Simulation summary

| Formula | System | Method | Remark | Result |
|---|---|---|---|---|
| SiH$_{2}$Cl$_{2}$* → SiHCl$_{2}$* + H* on Si-terminated C54-TiSi$_{2}$(111) with preadsorbed N(CH$_{3}$)$_{2}$ at 3.7 nm⁻² | 1.36 nm² cell | harmonic transition-state theory on r2SCAN+rVV10//rev-vdW-DF2 | the same calculation in rev-vdW-DF2 missed its lab check on clean surfaces' barriers; the layer rearranges into a higher form than its reference, and a lower one may exist; any barrier to entering the layer is left out | log10 of the reaction probability per collision from the gas (300 °C, if the layer doesn't block it) -4.6 |
| dissociation of adsorbed SiH$_{3}$CH$_{3}$ into SiH$_{2}$CH$_{3}$* and H* on Si-terminated MoSi$_{2}$(112) (tetragonal phase) bearing 6.5 CH$_{3}$ per nm² | 1.24 nm² cell | harmonic transition-state theory on RPBE//rev-vdW-DF2 | the layer has a lower arrangement that the search missed; the barrier may be far too high, as the path may not begin at the reactant's lowest pose; the surface itself rearranges; counts from the reactant's rearranged layer; the top may be too high, as its layer is in a higher form than the reactant's; may include a further rebuilding of the surface; the barrier may be far too high, as the top wasn't joined to the reactant; no saddle, as the path falls straight to the products | log10 of the reaction probability per collision from the gas (300 °C, if the layer doesn't block it) -19.4 |
| CoCl$_{2}$* dissociation to CoCl* and Cl* on the Al/Co-terminated CoAl(110) surface with 17.6 preadsorbed Co atoms per nm² | 0.91 nm² cell | harmonic transition-state theory on rev-vdW-DF2 | this method missed its lab check on clean surfaces' barriers; the barrier may be too high, as the path starts above the reactants' lowest state | log10 of the reaction probability per collision from the gas (300 °C) 0.0 |
| reaction Mo(PhMe)2* → Mo(cyclo[C(CH2)CHCHCHCHCH])(PhMe)* + H* on Mo(110) precovered with 9.1 O per nm² | 1.75 nm² cell | harmonic transition-state theory on r2SCAN+rVV10//rev-vdW-DF2 | the same calculation in rev-vdW-DF2 missed its lab check on clean surfaces' barriers; the barrier may be too high, as the path starts above the reactants' lowest state; the layer rearranges into a higher form than its reference, and a lower one may exist; any barrier to entering the layer is left out | log10 of the reaction probability per collision from the gas (300 °C, if the layer doesn't block it) 0.0 |
| reaction HCOOH* → HCO* + OH* on Ru(10-15) precovered with 2.2 tmm per nm² | 1.35 nm² cell, tmm: trimethylenemethane | harmonic transition-state theory on r2SCAN+rVV10//rev-vdW-DF2 | the same calculation in rev-vdW-DF2 missed its lab check on clean surfaces' barriers; the layer has a lower arrangement that the search missed; counts from the reactant's rearranged layer; the search may have missed a lower arrangement of the layer; any barrier to entering the layer is left out | log10 of the reaction probability per collision from the gas (300 °C, if the layer doesn't block it) 0.0 |
| reaction Ru(EtCp)2* → Ru(EtCp)* + (EtCp)* on Al-terminated RuAl(100) precovered with 13.6 H per nm² | 1.61 nm² cell | harmonic transition-state theory on RPBE//rev-vdW-DF2 | any barrier to entering the layer is left out; DFT didn't follow the whole path; may be too fast, as any rise to the separated fragments isn't counted | log10 of the reaction probability per collision from the gas (300 °C, if the layer doesn't block it) -18.6 |
| reaction Rh(CH2CHCH2)(CO)2* → Rh(CH2CHCH2)(CO)* + CO* on Si-terminated MnP-type RhSi(011) (axes b < a < c) precovered with 3.8 CH2CHCH2 per nm² | 1.58 nm² cell | harmonic transition-state theory on r2SCAN+rVV10//rev-vdW-DF2 | the same calculation in rev-vdW-DF2 missed its lab check on clean surfaces' barriers; the layer has a lower arrangement that the search missed; the layer rearranges into a higher form than its reference, and a lower one may exist; any barrier to entering the layer is left out; may be too fast, as any rise to the separated fragments isn't counted | log10 of the reaction probability per collision from the gas (300 °C, if the layer doesn't block it) 0.0 |
| decomposition of surface-bound CH$_{3}$CH$_{2}$OH to surface-bound CH$_{3}$CHOH and H on Rh(111) with 3.0 coadsorbed PF$_{3}$ per nm² | 1.01 nm² cell | harmonic transition-state theory on rev-vdW-DF2 | this method missed its lab check on clean surfaces' barriers; any barrier to entering the layer is left out | log10 of the reaction probability per collision from the gas (300 °C, if the layer doesn't block it) -1.2 |